First-principles data

Formula, Space group, System, Method, Remark, Result
WCl2(OH)3(H2O)⁻ (aq), -, "octahedral triplet, two unpaired electrons", B3LYP-D4/C-PCM with 12 explicit outer waters, -, average bond distance r(W–Cl) 2.476 Å; mean bond length ⟨W–OH⟩ 1.979 Å; mean bond length ⟨W–O_w⟩ 2.240 Å; number of hydrogen bonds donated to outer-sphere water molecules 5; no. of H-bonds accepted from outer H₂O 8
Hf_i in amorphous Ru72B28, -, "largest-void insertion with ionic relaxation, mean of the per-site values", r²SCAN, a learned potential made the glass, Hf Bader charge at the local minimum 1.74 e; Bader atomic volume of Hf in the relaxed resting position 11.8 Å3; magnetic moment of Hf at its equilibrium site 0 μ_B; equilibrium distance between Hf and the closest atom 2.50 Å
wurtzite zinc oxide, -, "pair made of a silver-on-zinc substitution and a nitrogen-on-oxygen substitution, charge 0, spin 1, about C1 symmetry, nucleus: Zn with 3 O at 1.95 to 1.98 Å and 1 N at 1.98 Å, 1.98 Å from the atom with the most spin", HSE, the ground state is unsure; the isotropic part lacks core polarization, isotropic hyperfine coupling constant of ⁶⁷Zn -10.9 MHz; Zn-67 anisotropic HFCC A_dip (A∥ = A_iso + 2A_dip) 2.11 MHz
hexagonal gallium nitride, -, "molybdenum at an interstitial site, charge +2, spin 1, about Cs symmetry, nucleus: Ga with 4 N at 1.93 to 1.96 Å, 3.88 Å from the atom with the most spin", DD-PBE0 on HSE06 geometries, -, ⁶⁹Ga quadrupolar coupling constant C_Q 5.21 MHz; atomic spin population (Voronoi partitioning) 0.014 electrons
Cu on Si's site near the interface of pseudomorphic Si0.75Ge0.25 on Si(001), -, "2.0 Å into the Si0.75Ge0.25 from interface 1, at a site bonded to 4 Si", HSE, one site in one model; one charge is only metastable, "(-2/-3) charge transition level above the Si VBM 1.34 eV; thermodynamic transition level (-2/-3), energy below the conduction band minimum of Si -0.21 eV"
rearranged form of amorphous Si3N4 with F and NH, -, "one impact of a neutral 15 eV Ar atom, incident along the normal, on a line that passes 1.77 Å from H 0.7 Å above the top and 1.30 Å from N at the top, slab at 0 K", r²SCAN molecular dynamics, "one trajectory, not a mean; a learned potential made the glass", "maximum recoil energy E_r,max of N slab atoms 2.72 eV; maximum recoil energy E_r,max of F slab atoms 0.59 eV; maximum recoil energy E_r,max of H slab atoms 0.39 eV"
sapphire (alumina), -, "pair made of a calcium-on-aluminum substitution and a fluorine-on-oxygen substitution, charge 0, atom: F with 3 Al at 1.83 to 2.17 Å, 1 Ca at 2.09 Å and 1 O at 2.34 Å, part of the defect", r²SCAN, -, F Bader charge q (ground state) -0.91 e
monoclinic arsenic telluride, -, "titanium-on-arsenic substitution, 4i Wyckoff site, 6 Te neighbours, mean distance 2.87 Å, chemical potentials set to the elemental phases", rev-vdW-DF2 with HSE06 band edges, not checked against measurements, formation energy ΔE_f with the Fermi level at the center of the bandgap -1.79 eV; equilibrium charge state for a mid-gap Fermi level 1 e
HZO (HfZrO4), #7, "pair made of a nitrogen-on-oxygen substitution and an yttrium-on-zirconium substitution, polar orthorhombic phase, Hf and Zr in alternate (001) planes, charge +1, spin 1/2, on the O site with 2 Hf and 1 Zr at a mean 2.11 Å, about C1 symmetry, nucleus: Hf with 6 O at 2.01 to 2.20 Å and 1 N at 2.16 Å, 2.16 Å from the atom with the most spin", DD-PBE0 on HSE06 geometries, -, atomic spin population (Voronoi partitioning) -0.011 electrons
Ga-on-Si substitution near the SiO2/polar Al0.25Ga0.75N interfaces, -, "1.2 Å deep in a-SiO2 on N-face Al0.25Ga0.75N (000-1), interface 2, 1 N + 3 O neighbours", HISS, one site in one model; a metastable level in HSE06; the same calculation in HSE06 missed its lab check, 0/-1 trap level above the Al0.25Ga0.75N valence band edge 1.09 eV
reaction Ti(CH3)(NH3)Cp2* → Ti(CH3)Cp2* + NH3* on N/Ti-terminated TiN(100), -, -, optB88-vdW//rev-vdW-DF2, the same calculation in rev-vdW-DF2 missed its lab check, "forward barrier E_a,fwd, referenced to the adsorbed reactant 0.33 eV"
interstitial O near the interface of SiO2 on Si(111), -, "0.6 Å into the Si from interface 1, bonded to 2 Si at charge 0, bonded to 2 Si at charge -2", HSE, one site in one model; one charge is only metastable; its rebonding leaves an atom further out short of a bond; its depth differs with its charge; this method missed its lab check; includes rebonding, configuration-coordinate difference ΔQ between the -1 and -2 charge states 17.5 amu^½ Å